Computed values

Task: estimate the PBEsol on rescaled r2SCAN geometries result for hydrogen trapped by the aluminum vacancy in Mo3Al (space group Pm-3n, no. 223) (H coordinated by 3 Mo) (remark: not checked against measurements).
Answer: ZPE-uncorrected E_bind(H_i–vacancy) with attraction taken as positive 0.95 eV and Eb(H–vacancy) for interstitial H (positive = bound, incl. r²SCAN ZPE) 1.00 eV

Task: estimate the RPBE on rescaled r2SCAN geometries result for hydrogen trapped by the silicon vacancy in TiSi2 (titanium disilicide) (space group Cmcm, no. 63) (most stable Si vacancy site, H with 3 Ti and 3 Si neighbors) (remark: not checked against measurements).
Answer: ZPE-uncorrected E_bind(H_i–vacancy) with attraction taken as positive 0.96 eV and Eb(H–vacancy) for interstitial H (positive = bound, incl. r²SCAN ZPE) 1.01 eV

Q: What does PBEsol on rescaled r2SCAN geometries give for hydrogen trapped by the carbon vacancy in W2C (ditungsten carbide) (space group P-31m, no. 162) (energetically preferred C site, 6 W in the coordination shell of H) (remark: not checked against measurements)?
A: The ZPE-uncorrected E_bind(H_i–vacancy) with attraction taken as positive is 0.48 eV and the Eb(H–vacancy) for interstitial H (positive = bound, incl. r²SCAN ZPE) is 0.44 eV.

Task: estimate the r2SCAN+rVV10 on rescaled r2SCAN geometries result for hydrogen trapped by the ruthenium vacancy in RuSi (ruthenium monosilicide) (space group Pm-3m, no. 221) (hydrogen with 1 Ru and 4 Si in its coordination shell) (remark: not checked against measurements).
Answer: ZPE-uncorrected E_bind(H_i–vacancy) with attraction taken as positive 1.03 eV and Eb(H–vacancy) for interstitial H (positive = bound, incl. r²SCAN ZPE) 1.06 eV

Task: estimate the RPBE on rescaled r2SCAN geometries result for hydrogen trapped by the silicon vacancy in ZrSi2 (zirconium disilicide) (space group Cmcm, no. 63) (most stable Si vacancy site, H with 2 Zr and 2 Si neighbors) (remark: not checked against measurements).
Answer: ZPE-uncorrected E_bind(H_i–vacancy) with attraction taken as positive 0.95 eV and Eb(H–vacancy) for interstitial H (positive = bound, incl. r²SCAN ZPE) 0.99 eV

Q: What does r2SCAN+rVV10 on rescaled r2SCAN geometries give for hydrogen trapped by the hafnium vacancy in HfC (hafnium carbide) (space group Fm-3m, no. 225) (H coordinated to 5 Hf, host C in off-lattice positions) (remark: not checked against measurements; the lone vacancy reconstructs, with host C displaced off the lattice sites)?
A: The ZPE-uncorrected E_bind(H_i–vacancy) with attraction taken as positive is 2.09 eV and the Eb(H–vacancy) for interstitial H (positive = bound, incl. r²SCAN ZPE) is 2.24 eV.

Q: What does r2SCAN+rVV10 on rescaled r2SCAN geometries give for hydrogen trapped by the titanium vacancy in Ti2AlC (space group P63/mmc, no. 194) (H with 3 Ti neighbors, one Al vacates its site to form the antisite Al_Ti) (remark: not checked against measurements; the lone vacancy reconstructs, with one Al atom moved from its own site to a site of Ti)?
A: The ZPE-uncorrected E_bind(H_i–vacancy) with attraction taken as positive is 0.82 eV and the Eb(H–vacancy) for interstitial H (positive = bound, incl. r²SCAN ZPE) is 0.85 eV.

Task: estimate the RPBE on rescaled r2SCAN geometries result for hydrogen trapped by the aluminum vacancy in NbAl3 (niobium trialuminide) (space group I4/mmm, no. 139) (most stable Al vacancy site, H with 2 Nb and 2 Al neighbors) (remark: not checked against measurements).
Answer: ZPE-uncorrected E_bind(H_i–vacancy) with attraction taken as positive 0.79 eV

Q: What does r2SCAN+rVV10 on rescaled r2SCAN geometries give for hydrogen trapped by the nitrogen vacancy in WN (tungsten mononitride) (space group Pm-3m, no. 221) (H coordinated by 4 W) (remark: not checked against measurements)?
A: The ZPE-uncorrected E_bind(H_i–vacancy) with attraction taken as positive is 1.13 eV and the Eb(H–vacancy) for interstitial H (positive = bound, incl. r²SCAN ZPE) is 1.11 eV.

Q: What does r2SCAN give for hydrogen trapped by the carbon vacancy in TaC (tantalum carbide) (space group Fm-3m, no. 225) (H coordinated by 6 Ta) (remark: not checked against measurements)?
A: The ZPE-uncorrected E_bind(H_i–vacancy) with attraction taken as positive is 1.98 eV and the Eb of interstitial H to the vacancy (with ZPE, Eb > 0 for attraction) is 2.17 eV.

Task: estimate the r2SCAN result for H trapped at a vacancy of Ru in RuO2 (space group P42/mnm) (H next to 1 O) (remark: not checked against measurements; run without spin, though r2SCAN would give the crystal moments).
Answer: ZPE-uncorrected E_bind(H_i–vacancy) with attraction taken as positive 1.33 eV

Q: What does RPBE on rescaled r2SCAN geometries give for H trapped at a vacancy of Hf in HfN (space group Fm-3m) (H next to 1 N) (remark: not checked against measurements)?
A: The ZPE-uncorrected E_bind(H_i–vacancy) with attraction taken as positive is 0.33 eV and the Eb(H–vacancy) for interstitial H (positive = bound, incl. r²SCAN ZPE) is 0.32 eV.

Q: What does RPBE on rescaled r2SCAN geometries give for hydrogen trapped by the nitrogen vacancy in TiAlN2 (space group I41/amd, no. 141) (hydrogen with 3 Ti and 3 Al in its coordination shell) (remark: not checked against measurements)?
A: The ZPE-uncorrected E_bind(H_i–vacancy) with attraction taken as positive is 2.35 eV and the Eb(H–vacancy) for interstitial H (positive = bound, incl. r²SCAN ZPE) is 2.48 eV.

Task: estimate the RPBE on rescaled r2SCAN geometries result for H trapped at a vacancy in Re (space group P63/mmc) (H next to 3 Re).
Answer: ZPE-uncorrected E_bind(H_i–vacancy) with attraction taken as positive 0.42 eV and Eb(H–vacancy) for interstitial H (positive = bound, incl. r²SCAN ZPE) 0.38 eV

Task: estimate the r2SCAN result for H trapped at a vacancy of P in MoP (space group P-6m2) (H next to 3 Mo and 1 P) (remark: not checked against measurements).
Answer: ZPE-uncorrected E_bind(H_i–vacancy) with attraction taken as positive 0.79 eV and Eb of interstitial H to the vacancy (with ZPE, Eb > 0 for attraction) 0.87 eV

Q: What does r2SCAN give for hydrogen trapped by the iridium vacancy in IrAl (space group Pm-3m, no. 221) (hydrogen with 1 Ir and 4 Al in its coordination shell) (remark: not checked against measurements; the real crystal is probably full of vacancies, unlike this ideal one)?
A: The ZPE-uncorrected E_bind(H_i–vacancy) with attraction taken as positive is 0.97 eV and the Eb of interstitial H to the vacancy (with ZPE, Eb > 0 for attraction) is 0.95 eV.